DFT results

Task: estimate the rSCAN result for Pb substituting for In in InP (I-4m2) (under -0.5% of biaxial strain in the (001) plane, 1 in 16) (remark: doubtful: it includes the strain energy of another functional's geometry).
Answer: substitution energy 1.6 eV